First-principles data

orthorhombic GaSi2P (Pmm2, No. 25) | r2SCAN | net magnetization: 0.00 μB per atom
trigonal GaPb2O3Br (P3, No. 143) | r2SCAN+rVV10 | net magnetization: 0.00 μB per atom
tetragonal IrNiLaAs2 (P4/nmm, No. 129) | r2SCAN | net magnetization: 0.00 μB per atom
cubic ZnPtC6N6 (Fm-3m, No. 225) | r2SCAN+rVV10 | net magnetization: 0.00 μB per atom
LaRhTe (Pnma) | r2SCAN | net magnetization: 0.00 μB per atom
trigonal Fe3Ta (P3m1, No. 156) | r2SCAN | net magnetization: 1.68 μB per atom
monoclinic ordered Cl2BrO (C2, No. 5) | r2SCAN+D3 | net magnetization: 0.00 μB per atom
TiBeC (I41md) | r2SCAN | net magnetization: 0.00 μB per atom
tetragonal Na3B3OBr (I4/mmm, No. 139) | r2SCAN+rVV10 | net magnetization: 0.00 μB per atom
rhombohedral TlSbF6 (thallium hexafluoroantimonate) (R-3, No. 148) | PBE | net magnetization: 0.00 μB per atom
orthorhombic BiLi2K (Pmmn, No. 59) | r2SCAN+rVV10 | net magnetization: 0.00 μB per atom
monoclinic Sn8Ba3Li4 (C2/m, No. 12) | r2SCAN | net magnetization: 0.00 μB per atom
tetragonal TcTi2 (I4/mmm, No. 139) | r2SCAN | net magnetization: 0.41 μB per atom
cubic Zn2PtMn (Fm-3m, No. 225) | PBE | net magnetization: 0.92 μB per atom
monoclinic BiAu5K4 (C2/m, No. 12) | r2SCAN | net magnetization: 0.00 μB per atom
monoclinic CoY2Ge2 (C2/m, No. 12) | PBE | net magnetization: 0.00 μB per atom
Li2Si2O5 (P-4) | r2SCAN | net magnetization: 0.00 μB per atom
tetragonal CoCr (P4/mmm, No. 123) | PBE | net magnetization: 0.00 μB per atom
cubic Co7Mg (Fm-3m, No. 225) | r2SCAN | net magnetization: 1.50 μB per atom
tetragonal NiMn5Hf (I4mm, No. 107) | r2SCAN | net magnetization: 0.66 μB per atom
GdSeF (P4/nmm) | PBE | net magnetization: 0.00 μB per atom
AgVO3 (R-3) | r2SCAN+U | net magnetization: 0.00 μB per atom
orthorhombic CrCeO2N (Pnma, No. 62) | r2SCAN | net magnetization: 0.00 μB per atom
cubic calcium hexafluorozirconate | r2SCAN0 | net magnetization: 0.00 μB per atom
cubic K3SI (Pm-3m, No. 221) | r2SCAN+rVV10 | net magnetization: 0.00 μB per atom
tetragonal Sn3NiBa (I4mm, No. 107) | r2SCAN | net magnetization: 0.00 μB per atom
tetragonal NiCs3O4 (I-42m, No. 121) | r2SCAN+U | net magnetization: 0.00 μB per atom
orthorhombic MnInO3 (indium manganite) (Pnma, No. 62) | r2SCAN+rVV10 | net magnetization: 0.80 μB per atom
HfZrZn2 (Fm-3m) | r2SCAN | net magnetization: 0.00 μB per atom
orthorhombic CoCeSi2 (Cmcm, No. 63) | r2SCAN | net magnetization: 0.00 μB per atom
trigonal Fe4Cs4O7F2 (P-3, No. 147) | PBE | net magnetization: 0.00 μB per atom
tetragonal Rh2BaGeSb (I4mm, No. 107) | r2SCAN | net magnetization: 0.00 μB per atom